Computed values

According to r²SCAN+rVV10, the reaction Si-H* + SiMe3(NEt2) → Si-SiMe3* + HNEt2 (ligand exchange on a hydrogen-ended surface) on Si(100)-(2×1), with one H on each dimer atom (1.18 nm² cell) has a length of the newly formed Si-Si bond in the product of 2.37 Å.